Computed values

| crystal | system | method | remark | ¹⁷O quadrupolar coupling constant C_Q [MHz] | η (EFG) |
|---|---|---|---|---|---|
| a-InGaZnO4 at a low density of 5.53 g/cm³ | O atom (bonded to 1 In, 1 Ga and 1 Zn at 1.85 to 2.06 Å), defect-free, quenched sample 4 | DFT-r2SCAN | such values missed their lab check; a learned potential made the glass | 4.86 | 0.48 |